Computed values

formula	space group	case	functional	remark	result
In2O3 (Ia-3) with Zr on 6.25% of the In sites (1.9×10²¹ cm⁻³)	-	periodic array of neutral dopants, site beside 6 O, at the undoped r2SCAN lattice, site symmetry 2, no spin-orbit coupling	LAK on r²SCAN geometries	the same calculation in HSE06 missed its lab check; another form is close in energy, and other methods may prefer it	calculated change in the gap between the host-like VBM and CBM on doping 0.228 eV
amorphous InZnO_x (In/Zn = 1/1)	-	O atom (bonded to 4 Zn; to 1 In and 3 Zn without the defect; 2.19 Å from the defect) at interstitial H (charge -1; as a hydroxyl; nearest metals In at 2.6 Å, Zn at 2.6 Å, In at 2.6 Å, Zn at 2.7 Å and In at 2.9 Å)	LAK on r²SCAN geometries	such values missed their lab check; a learned potential made the glass; it may ionize in a larger cell; metals trap two of the electrons, and in HSE06 such forms are almost never as stable as charge +1	nuclear quadrupole coupling constant C_Q of ¹⁷O -1.03 MHz
N2 on the bare (010) surface of orthorhombic NiSi (Pnma, b the shortest lattice parameter)	-	coverage 0.89 per nm², intact	RPBE	the thin slab distorts; the surface is metastable, as it has a lower form	closest bonding distance of adsorbate N to surface Ni 1.90 Å
the gas-phase reaction Zr(MeCp)F3 → Zr(MeCp)F2 + F	-	-	ωB97M-V//PBE0-D3(BJ)	not checked against measurements	BDE at 298 K 627.5 kJ/mol; G(products) − G(reactants) at 298 K and 1 bar 584 kJ/mol; G(products) − G(reactants) at 500 K and 1 bar 555 kJ/mol; G(products) − G(reactants) at 700 K and 1 bar 527 kJ/mol
ordered PbZr0.5Ti0.5O3	R3m, no. 160	Ru substitutional on Ti (RuTi)	HSE06	-	nearest-neighbor Ru-O distance (charge state 0) 1.92 Å; Δr(Ru) from the lattice site, q = 0 0.13 Å; nearest-neighbor Ru-O distance (charge state -1) 2.02 Å; Δr(Ru) from the lattice site, q = -1 0.15 Å; nearest-neighbor Ru-O distance (charge state -2) 2.07 Å; Δr(Ru) from the lattice site, q = -2 0.17 Å
NbN	Fm-3m, no. 225	in tension along [111], other stresses relaxed	r²SCAN	in r2SCAN the structure is unstable, or nearly so, even before it's strained	bond distance r_Nb–N (bond with the largest elongation, ε_tensile = 42.5%) 2.450 Å; bond distance r_Nb–N (bond with the largest elongation, ε_tensile = 45%) 2.473 Å; bond distance r_Nb–N (bond with the largest elongation, ε_tensile = 47.5%) 2.495 Å; bond distance r_Nb–N (bond with the largest elongation, ε_tensile = 50%) 2.517 Å; bond distance r_Nb–N (bond with the largest elongation, ε_tensile = 52.5%) 2.540 Å; bond distance r_Nb–N (bond with the largest elongation, ε_tensile = 55%) 2.563 Å
gas-phase reaction SiBrCl3 → SiBrCl2 + Cl	-	-	RPBE//PBE0-D3(BJ)	not checked against measurements	enthalpy of reaction at 298 K 399.6 kJ/mol
gas-phase ligand exchange between WOCl4 and Zn(C2H5)2 to form WO(C2H5)Cl3 and Zn(C2H5)Cl	-	-	CCSD(T)//ωB97X-D3(BJ)	not checked against measurements	ΔH_rxn at 298 K -75.0 kJ/mol
Bi_Se defect in a free-standing InSe monolayer	-	-	HSE06	-	equilibrium charge state at midgap -1 e; most positive stable charge state 1 e; minimum stable charge state -1 e
Al(CH3)Br2(a) → Al(CH3)Br(a) + Br(a) on Al3Sc(111)-Al/Sc	-	-	r²SCAN+rVV10//rev-vdW-DF2	the same calculation in rev-vdW-DF2 missed its lab check	reaction barrier measured from the adsorbed reactant 0.12 eV; ETS relative to the gas-phase reactant -1.85 eV
beta-Si3N4	-	vacancy–vacancy complex (VSi–VN), in its lowest form at each charge	HSE06	the supercell may bias an open shell's anisotropy; not checked against measurements	ΔE^f (q = 0, hydrostatic, ΔV/V0 = -1.5%) 127 meV; ΔE^f (q = 0, hydrostatic, ΔV/V0 = +1.5%) -163 meV; E_form(ε_biax = -2%) − E_form(ε_biax = 0), (001) plane, q = 0 149 meV; E_form(ε_biax = +2%) − E_form(ε_biax = 0), (001) plane, q = 0 -536 meV; formation enthalpy change of the defect in charge state 0 with uniaxial loading along [100] to -1% strain, preferred orientation -17 meV; formation enthalpy change of the defect in charge state 0 with uniaxial loading along [100] to +1% strain, preferred orientation -134 meV
WOCl3 adsorbate on W(110)	-	-	optB88-vdW//rev-vdW-DF2	the same calculation in rev-vdW-DF2 missed its lab check	adsorption energy (negative values indicate binding) -5.01 eV; E_f (vs. W(s), HCl(g), H2O(g), H2(g)) -5.59 eV
perovskite-phase KNbO3	-	(001) film at 0% biaxial strain, space group R3m	HSE06 on r²SCAN+rVV10 geometries	not checked against measurements	calculated electronic band gap 3.57 eV
BC adsorbate on Rh(211)	-	-	rev-vdW-DF2	-	net QTAIM charge on the adsorbate -0.22 e; adsorbate-induced work function change, one adsorbate per 1.07 nm² 0.11 eV; highest-frequency harmonic mode of the adsorbate 1186 cm⁻¹
excess carbon atom in a-WSi2	-	mean over cells, no tunneling	PBEsol + harmonic transition-state theory on rescaled r²SCAN geometries and vibrations	not checked against measurements; a cell of the glass isn't fully settled; for H in metallic glasses such barriers are mostly above the measured ones; a learned potential made the glass; may be off by several orders of magnitude	common logarithm of the diffusion coefficient D (m² s⁻¹) at 25 °C -41.4; common logarithm of the diffusion coefficient D (m² s⁻¹) at 100 °C -34.4; common logarithm of the diffusion coefficient D (m² s⁻¹) at 400 °C -21.9
bond scission of adsorbed CH3C(C)CHC(C)CH2 that gives CH3C(C)CHC(C)CH* and H* on ruthenium (0001)	-	-	rev-vdW-DF2	this method missed its lab check	reaction barrier measured from the adsorbed reactant 0.75 eV